Calculated properties

We ran r2SCAN shifted to the HSE06 gap on Tl2Cu(CO3)2 (P21/c, #14) and found that its E_onset (direct absorption, α = 1/μm) is 3.27 eV, its calculated onset–gap separation (E_onset − E_gap) is 0.01 eV, its E_onset (direct absorption, α = 10/μm) is 3.43 eV, its coefficient of direct absorption for 589 nm light is 0.00 per μm and its ideal solar conversion efficiency of a 0.5 micron thick PV cell without phonon-assisted absorption is 2.3 %.